Calculated properties

amorphous InGaZnO₄, In atom (bonded to 6 O; 3.74 Å from the defect) at interstitial H (charge -1; as H on metal; nearest metals Ga at 1.7 Å, Zn at 1.8 Å, Ga at 2.9 Å, Zn at 2.9 Å and Ga at 3.2 Å)
functional: r²SCAN
remark: not checked against measurements; a learned potential made the glass; usually not the lowest form at this charge; without the cell's charged background, about 0.2 eV higher per unit of positive charge; with the core hole its sign may differ
initial-state ΔBE(In 1s) vs. the In mean in the defect-free film: 0.04 eV
defect-induced initial-state shift in the In 1s binding energy of the same atom: 0.03 eV

amorphous In-Zn oxide (In:Zn = 2:1), In atom (bonded to 6 O; 3.80 Å from the defect) at an O vacancy (charge +2; the missing O was bonded to 4 In; nearest metals In at 2.0 Å, In at 2.1 Å, In at 2.3 Å, In at 2.6 Å and In at 3.4 Å)
functional: r²SCAN
remark: not checked against measurements; a learned potential made the glass; without the cell's charged background, about 0.2 eV higher per unit of positive charge; with the core hole its sign may differ
initial-state ΔBE(In 1s) vs. the In mean in the defect-free film: -0.17 eV
defect-induced initial-state shift in the In 1s binding energy of the same atom: 0.23 eV

a-InGaZnO (In:Ga:Zn = 10:1:1), In atom (with a share of the trapped electrons; neighbours O at 2.16, 2.17, 2.35 and 2.48 Å; nearest metal Zn at 2.57 Å; 2.58 Å from the defect) at interstitial H (charge -1; as a hydroxyl; nearest metals In at 2.6 Å, Ga at 2.6 Å, Ga at 2.8 Å, In at 2.8 Å and In at 3.1 Å)
functional: r²SCAN
remark: not checked against measurements; a learned potential made the glass; it may ionize in a larger cell; metals trap two of the electrons, and in HSE06 such forms are almost never as stable as charge +1; includes a lasting rearrangement of the glass; without the cell's charged background, about 0.2 eV higher per unit of positive charge; with the core hole its sign may differ
initial-state ΔBE(In 1s) vs. the In mean in the defect-free film: 0.52 eV
defect-induced initial-state shift in the In 1s binding energy of the same atom: -0.13 eV

a-InGaZnO (In:Ga:Zn = 4:2:3), In atom (bonded to 5 O; 3.46 Å from the defect) at an O vacancy holding one H (charge +1; as H on metal; the missing O was bonded to 1 In, 1 Ga and 1 Zn; nearest metals Ga at 1.9 Å, Zn at 2.3 Å, In at 2.6 Å, Zn at 3.0 Å and In at 3.5 Å)
functional: r²SCAN
remark: not checked against measurements; a learned potential made the glass; without the cell's charged background, about 0.2 eV higher per unit of positive charge; with the core hole its sign may differ
initial-state ΔBE(In 1s) vs. the In mean in the defect-free film: -0.09 eV
defect-induced initial-state shift in the In 1s binding energy of the same atom: 0.02 eV

amorphous In-Ga-Zn oxide (In:Ga:Zn = 4:1:1), In atom (bonded to 6 O; to 5 O without the defect; 2.18 Å from the defect) at an O vacancy (charge +2; the missing O was bonded to 4 In; nearest metals In at 2.2 Å, In at 2.2 Å, In at 2.7 Å, In at 3.4 Å and In at 3.7 Å)
functional: r²SCAN
remark: not checked against measurements; a learned potential made the glass; includes a lasting rearrangement of the glass; without the cell's charged background, about 0.2 eV higher per unit of positive charge; with the core hole its sign may differ
initial-state ΔBE(In 1s) vs. the In mean in the defect-free film: -0.05 eV
defect-induced initial-state shift in the In 1s binding energy of the same atom: 0.09 eV

a-InGaZnO (In:Ga:Zn = 2:1:1), In atom (bonded to 4 O; to 5 O without the defect; 2.67 Å from the defect) at an O vacancy holding one H (charge -1; as H on metal; the missing O was bonded to 4 In; nearest metals In at 1.9 Å, In at 2.4 Å, In at 2.7 Å, In at 2.9 Å and In at 3.5 Å)
functional: r²SCAN
remark: not checked against measurements; a learned potential made the glass; it may ionize in a larger cell; metals trap two of the electrons, and in HSE06 such forms are almost never as stable as charge +1; without the cell's charged background, about 0.2 eV higher per unit of positive charge; with the core hole its sign may differ
initial-state ΔBE(In 1s) vs. the In mean in the defect-free film: 0.47 eV
defect-induced initial-state shift in the In 1s binding energy of the same atom: 0.25 eV

amorphous In-Ga oxide (In:Ga = 3:1), In atom (bonded to 5 O; to 6 O without the defect; 2.40 Å from the defect) at an O vacancy (charge +2; the missing O was bonded to 3 In; nearest metals In at 2.3 Å, In at 2.4 Å, In at 2.5 Å, In at 2.8 Å and Ga at 3.7 Å)
functional: r²SCAN
remark: not checked against measurements; a learned potential made the glass; without the cell's charged background, about 0.2 eV higher per unit of positive charge; with the core hole its sign may differ
initial-state ΔBE(In 1s) vs. the In mean in the defect-free film: 0.43 eV
defect-induced initial-state shift in the In 1s binding energy of the same atom: 0.37 eV

a-InGaZnO (In:Ga:Zn = 3:1:1), In atom (bonded to 5 O; 3.86 Å from the defect) at an O vacancy holding two H (charge +2; as one H on metal and a hydroxyl; the missing O was bonded to 3 In; nearest metals In at 1.8 Å, In at 2.5 Å, In at 2.7 Å, Zn at 3.3 Å and In at 3.5 Å)
functional: r²SCAN
remark: not checked against measurements; a learned potential made the glass; without the cell's charged background, about 0.2 eV higher per unit of positive charge; with the core hole its sign may differ
initial-state ΔBE(In 1s) vs. the In mean in the defect-free film: 0.09 eV
defect-induced initial-state shift in the In 1s binding energy of the same atom: -0.15 eV